Zn3WN4 (space group P-43m, no. 215), temperature: 300 by Boltzmann equation in r2SCAN => direction-averaged lattice contribution to the thermal conductivity at room temperature from Boltzmann transport theory at the r2SCAN level 41.97 W/(m K), smallest principal value of the lattice thermal conductivity tensor at room temperature calculated with the r²SCAN functional 42.0 W/(m K), κ_L anisotropy (max/min) at room temperature from the r²SCAN phonon BTE 1.00, average phonon broadening relative to mode frequency at room temperature from the BTE with the r2SCAN functional 0.53 %, fraction of the phonon thermal conductivity carried by interband tunneling at room temperature (r2SCAN BTE) 0.60 %
AlAsO4 (space group Cmmm, no. 65), temperature: 300 by Boltzmann equation in r2SCAN => direction-averaged lattice contribution to the thermal conductivity at room temperature from Boltzmann transport theory at the r2SCAN level 48.89 W/(m K), κ_lat along the lowest-conductivity axis (T = 300 K, BTE, r²SCAN) 25.65 W/(m K), κ_L anisotropy (max/min) at room temperature from the r²SCAN phonon BTE 2.69, average phonon broadening relative to mode frequency at room temperature from the BTE with the r2SCAN functional 0.78 %, fraction of the phonon thermal conductivity carried by interband tunneling at room temperature (r2SCAN BTE) 0.70 %